SevenNet-l3i5 (machine-learned potential) gives Li4Ti2PbSiO10 (space group P-4m2) a cell volume per atom of 11.7 Å^3/atom.